Within HISS, CoGaGe (F-43m) is found to have a theoretical VBM–CBM gap of 0.00 eV.